Calculated properties

At the PET-OMAD-S (machine-learned potential) level, Lu3CuS3Te2 (P-62m) shows an atomic volume of 35 Å³ per atom.